DFT results

| Crystal | System | Functional | Remark | ΔH_298K for the reaction [eV] |
|---|---|---|---|---|
| reaction Ir(EtCp)(cod)(g) + 30 H2O(g) → Ir(s) + 15 CO2(g) + 81/2 H2(g) | cod: 1,5-cyclooctadiene | ωB97M(2) with measured sublimation enthalpies | the same calculation in ωB97M-V missed its lab check | 13.06 |
| reaction Ru(C2H5)Cp(CO)2(g) + 7 O2(g) → Ru(s) + 7 CO2(g) + 2 CO(g) + 5 H2(g) | - | CCSD(T) with measured sublimation enthalpies | - | -28.69 |
| reaction Ni(CH2CHCH2)Cp(g) + 2/3 Si3H8(g) → NiSi2(s) + 4 C2H2(g) + 11/3 H2(g) | - | ωB97M-V with measured sublimation enthalpies and rev-vdW-DF2's formation energy of the solid | this method missed its lab check | 5.16 |
| reaction Nb(CH3)3Cl2(g) + 6 SiH2I2(g) → NbSi2(s) + 3 SiI4(g) + SiCl2(g) + 9/2 H2(g) + 3 CH4(g) | - | CCSD(T) with measured sublimation enthalpies and rev-vdW-DF2's formation energy of the solid | - | -3.83 |
| the reaction 2 CoCp2(g) + 5 Al(CH3)3(g) + 35/2 H2(g) → Co2Al5(s) + 10 C2H4(g) + 15 CH4(g) | - | ωB97M(2) with measured sublimation enthalpies and rev-vdW-DF2's formation energy of the solid | the same calculation in ωB97M-V missed its lab check | -10.08 |
| reaction 2/3 Al(CH3)3(g) + MoO2Cl2(g) → Mo(s) + 2/3 AlCl3(g) + 2 CO(g) + 3 H2(g) | - | CCSD(T) with measured sublimation enthalpies | - | 0.33 |
| the reaction [RuCl2(CO)3]2(g) + 13 SiH2Cl2(g) → Ru2Si3(s) + 10 SiHCl3(g) + 6 CO(g) + 8 H2(g) | - | ωB97M-V with measured sublimation enthalpies and rev-vdW-DF2's formation energy of the solid | this method missed its lab check | -3.59 |
| TiF4(g) + 4 SiH4(g) → TiSi2(s) + 2 SiF2(g) + 8 H2(g) | - | ωB97M-V with measured sublimation enthalpies and rev-vdW-DF2's formation energy of the solid | this method missed its lab check | 0.48 |
| reaction MoCl5(g) + Si2Cl6(g) + 11/2 H2(g) → MoSi2(s) + 11 HCl(g) | - | ωB97M-V with measured sublimation enthalpies and rev-vdW-DF2's formation energy of the solid | this method missed its lab check | 1.84 |
| reaction Rh(EtCp)(chd)(g) → Rh(s) + chd(g) + 7/6 C6H6(g) + H2(g) | chd: 1,3-cyclohexadiene | ωB97M-V with measured sublimation enthalpies | this method missed its lab check | -0.21 |
| reaction 3 Rh(CH2CHCH2)3(g) + 4/3 Si3H8(g) → Rh3Si4(s) + 9 CH3CHCH2(g) + 5/6 H2(g) | - | ωB97M-V with measured sublimation enthalpies and rev-vdW-DF2's formation energy of the solid | this method missed its lab check | -13.54 |
| the reaction 9 Cu(dmap)2(g) + 22 [Al(CH3)2Cl]2(g) → Cu9Al4(s) + 18 Al(dmap)(CH3)2(g) + 22 Al(CH3)Cl2(g) + 30 CH3(g) | dmap: 1-dimethylamino-2-propoxide | ωB97M(2) with measured sublimation enthalpies and rev-vdW-DF2's formation energy of the solid | the same calculation in ωB97M-V missed its lab check | 39.55 |